First-principles data

DFT (LDA) predicts that RePtMo2S8 in P-6m2, hexagonal has a magnetic moment of 0.00 μ_B/atom. PBEsol+SOC predicts that Rh2Ni3 in I4/mmm, tetragonal has a magnetic moment of 0.62 μ_B/atom. MN12-SX gives HfIrCoAl in F-43m a magnetic moment of 0.25 μ_B/atom. MS2 predicts that MoHfFeAl in P4mm, tetragonal has a magnetic moment of 0.36 μ_B/atom. hybrid DFT (HSE06) gives Sc6CuP2 in P-62m a magnetic moment of 0.62 μ_B/atom. DFT-PBEsol predicts that PtCuNi2 in P4/mmm has a magnetic moment of 0.28 μ_B/atom. hybrid DFT (HSE06) gives PtCoNi2Si2 in P4mm, tetragonal (at the lattice parameters of PtPdNi2Si2) a magnetic moment of 0.18 μ_B/atom. rVV10 gives CrSeTe in P3m1, trigonal a magnetic moment of 0.79 μ_B/atom. HISS predicts that MoNi in P4/mmm, tetragonal (at the lattice parameters of MoIr) (remark: doubtful) has a magnetic moment of 0.44 μ_B/atom. r2SCAN+rVV10 predicts that TiV2MoO6 in R3, rhombohedral (+2.4% (11-20) biaxial strain) (remark: doubtful) has a magnetic moment of 0.20 μ_B/atom. hybrid DFT (HSE06) predicts that NiCo5 in P2/m has a magnetic moment of 1.80 μ_B/atom. PBEsol+SOC predicts that LiCo2GaSe4 in I-42m, tetragonal has a magnetic moment of 0.00 μ_B/atom. DFT-PBEsol gives Fe3Si4 in I4/mmm, tetragonal a magnetic moment of 0.28 μ_B/atom. rSCAN gives Cs2MnCl4Br2 in I4/mmm, tetragonal a magnetic moment of 0.33 μ_B/atom. r2SCAN+rVV10 gives ScTiCo2 in Cmmm (remark: doubtful) a magnetic moment of 0.27 μ_B/atom. LDA+U predicts that DyCoSi3 in I4mm, tetragonal has a magnetic moment of 0.99 μ_B/atom.